Calculated properties

| compound | space group | system | method | remark | result |
|---|---|---|---|---|---|
| Nb3Te4 | P63/m | r2SCAN structure | r²SCAN with spin–orbit coupling + Boltzmann transport with a constant mean free path | the same calculation in r2SCAN missed its lab check; without dispersion, so weakly bound layers or chains may lie too far apart; so anisotropic that a polycrystal's value can lie far from the mean; numerically unsure, as it hardly conducts in one direction | apparent carrier concentration from the magnitude of the mean Hall coefficient at 295 K 0.133 ×10²² cm⁻³ |
| Sn3NiHf5 | P63/mcm | cell and coordinates from the r²SCAN meta-GGA | r²SCAN with spin–orbit coupling + Boltzmann transport with a constant mean free path | the same calculation in r2SCAN missed its lab check; so anisotropic that a polycrystal's value can lie far from the mean | apparent carrier concentration from the magnitude of the mean Hall coefficient at 295 K 2.70 ×10²² cm⁻³; μH/λ at 295 K (mean free path λ in nm) 1.25 cm2/V·s |
| Be12W | I4/mmm | cell and coordinates from the r²SCAN meta-GGA | LAK + Boltzmann transport with a constant mean free path | the same calculation in r2SCAN missed its lab check | apparent carrier concentration from the magnitude of the mean Hall coefficient at 295 K 35.1 ×10²² cm⁻³; μH/λ at 295 K (mean free path λ in nm) 0.0733 cm2/V·s |
| Ni3MgB2 | P6422 | cell and coordinates from the r²SCAN meta-GGA | HSE06 + Boltzmann transport with a constant mean free path | the same calculation in r2SCAN missed its lab check; so anisotropic that a polycrystal's value can lie far from the mean | apparent carrier concentration from the magnitude of the mean Hall coefficient at 295 K 0.479 ×10²² cm⁻³; μH/λ at 295 K (mean free path λ in nm) 2.78 cm2/V·s |
| NiAs-type ScTe | P63/mmc | r2SCAN structure | PBEsol + Boltzmann transport with a constant mean free path | the same calculation in r2SCAN missed its lab check; without dispersion, so weakly bound layers or chains may lie too far apart; so anisotropic that a polycrystal's value can lie far from the mean | apparent carrier concentration from the magnitude of the mean Hall coefficient at 295 K 4.10 ×10²² cm⁻³; μH/λ at 295 K (mean free path λ in nm) 0.798 cm2/V·s |
| TaRuB | Pmma | r2SCAN structure, axes b < c < a | HSE06 + Boltzmann transport with a constant mean free path | the same calculation in r2SCAN missed its lab check; so anisotropic that a polycrystal's value can lie far from the mean | apparent carrier concentration from the magnitude of the mean Hall coefficient at 295 K 2.33 ×10²² cm⁻³; μH/λ at 295 K (mean free path λ in nm) 1.68 cm2/V·s |
| RuTiSi | Ima2 | r²SCAN geometry, c < a < b setting | HSE06 + Boltzmann transport with a constant mean free path | the same calculation in r2SCAN missed its lab check; so anisotropic that a polycrystal's value can lie far from the mean | apparent carrier concentration from the magnitude of the mean Hall coefficient at 295 K 1.23 ×10²² cm⁻³; μH/λ at 295 K (mean free path λ in nm) 1.23 cm2/V·s |
| B20 AlPd | - | cell and coordinates from the r²SCAN meta-GGA | r²SCAN with spin–orbit coupling + Boltzmann transport with a constant mean free path | the same calculation in r2SCAN missed its lab check | apparent carrier concentration from the magnitude of the mean Hall coefficient at 295 K 0.869 ×10²² cm⁻³; μH/λ at 295 K (mean free path λ in nm) 3.85 cm2/V·s |